Simulation summary

compound; symmetry; method; computed band gap [eV]
In2Mg3Ti3; Amm2; hybrid DFT (HSE06); 0.0